Computed values

formula  space group  method  remark  enthalpy of formation [eV per atom]
ZrPdSi  P-62m  HSE  doubtful: it includes the strain energy of another functional's geometry  -1.10
Ba6Tc2N6O  #148  GGA-PBEsol  doubtful  -0.96